Calculated properties

r²SCAN predicts that GdZr₄C₄N [P4/nmm] has a bulk modulus B0 of 208 GPa.

r²SCAN gives the (110) surface of Re4CoB [I422] (no spin) a surface formation energy of 3.29 J m-2.